{"formula": "Mg7Ni4V4O17", "sg": "P-1", "xc": "DFT-HSE06", "calculated least direct gap [eV]": 3.05, "density [g/cm³]": 4.69}